Simulation summary

Crystal & Symmetry & Functional & ΔHf [eV/atom] \\
\hline
ordered Ga0.6Al0.4P & No. 8 & DFT-LDA & -0.48 \\